{"compound": "indium aluminum nitride InAlN2", "space_group": "Pna2_1", "method": "G0W0 with spin-orbit coupling", "computed Eg [eV]": 3.11, "observed": "Al0.5In0.5N (alloy, wurtzite, P63mc): optical gap = 2.56 eV (film, sputtered on sapphire, degenerate n-type 10^20-10^21 cm-3, Burstein-Moss shifted)"}
{"compound": "intermetallic CuAgSn", "space_group": "P6_3/mmc", "method": "vdW-DF3-opt2", "density ρ [g cm⁻³]": 8.63, "total DOS at the Fermi energy [per eV per atom]": 0.349}
{"compound": "bismuth magnesium tin oxide Bi2MgSnO6", "space_group": "R3", "method": "r2SCAN+rVV10", "density ρ [g cm⁻³]": 8.31, "energy relative to competing phases [meV/atom]": 25, "cohesive energy Ec [eV per atom]": 4.60}
{"compound": "Ta3Te2", "space_group": "I4/mmm", "method": "Eliashberg theory (on r2SCAN's linear response, with PBEsol's spin-orbit correction)", "Sommerfeld coefficient γ (r2SCAN, SOC-corrected where applicable) [mJ/(mol K²)]": 9.43, "anisotropic Eliashberg Tc (r2SCAN, with any spin-orbit correction) [K]": 1.8, "λep (r2SCAN, with any SOC correction)": 0.55, "Tc (iso. Eliashberg, r2SCAN, incl. any SOC correction) [K]": 1.4, "defect-free London length λL calculated with r2SCAN, including the spin-orbit correction if any [nm]": 63, "r2SCAN superconducting coherence length in the clean limit, including any spin-orbit correction [nm]": 318}
{"compound": "dibismuth tetroxide", "space_group": "C2/c", "method": "DD-r2SCANH with spin-orbit coupling", "minimum direct energy gap less the fundamental gap with the dielectric-dependent hybrid DD-r²SCANH [eV]": 0.08}
{"compound": "intermetallic Nd2Cu2Hg", "space_group": "P4/mbm", "method": "DFT (r2SCAN)", "ratio of the two largest principal plasma energies (smaller/larger)": 0.88, "solar absorptance of a flat surface [%]": 40, "daylight transmittance at a film thickness of 10 nm [%]": 37, "plasmonic figure of merit −ε′/ε″ at 633 nm": 0.41, "spectral reflectance at 633 nm [%]": 54, "variation of reflectance R with polarisation at 633 nm [points]": 6}
{"compound": "SbSe2", "space_group": "C2/m", "method": "r2SCAN+rVV10", "computed Eg [eV]": 0.89}
{"compound": "Hg2Cd2ZnTe5", "space_group": "C2", "method": "hybrid DFT (HSE06)", "computed minimum direct band gap [eV]": 1.00}